DFT results

crystal; symmetry; system; method; remark; result
rubidium tantalate (RbTaO3); Pm-3m, #221; -; GGA-PBEsol; -; "mean electronic relative permittivity 5.828; long-wavelength refractive index (mean over directions) 2.414; birefringence (extraordinary less ordinary index) 0.000"
LiTiIrSi; F-43m, #216; -; r²SCAN; -; "mean electronic relative permittivity 16.54; long-wavelength refractive index (mean over directions) 4.067; birefringence (extraordinary less ordinary index) 0.000"
SrH2PbO2Cl2; Cm, #8; -; GGA-PBEsol; -; "mean electronic relative permittivity 3.782; long-wavelength refractive index (mean over directions) 1.945"
calcium magnesium silicide (CaMgSi); F-43m, #216; -; GGA-PBEsol; doubtful; "mean electronic relative permittivity 13.12; mean lattice thermal conductivity at 300 K 6.269 W/(m K); mean lattice thermal conductivity at 300 K with a single isotope of each element 6.411 W/(m K); long-wavelength refractive index (mean over directions) 3.623"
TeSe3O12; P2; +4.5% shear strain between [001] and [010]; GGA-PBEsol; doubtful; "mean electronic relative permittivity 5.081; long-wavelength refractive index (mean over directions) 2.254"
wolframite-type ScTaO4; P2/c; -; AM05; -; "mean electronic relative permittivity 5.112; long-wavelength refractive index (mean over directions) 2.261"
Ba2H2O2ClBr; P3m1, #156; -; DFT-LDA; -; "mean electronic relative permittivity 2.962; long-wavelength refractive index (mean over directions) 1.721; birefringence (extraordinary less ordinary index) -0.016"
ZnSnF6; R-3; +1.5% biaxial strain in the (0001) plane; r²SCAN+D3(BJ); -; "mean electronic relative permittivity 2.229; long-wavelength refractive index (mean over directions) 1.493; birefringence (extraordinary less ordinary index) 0.009"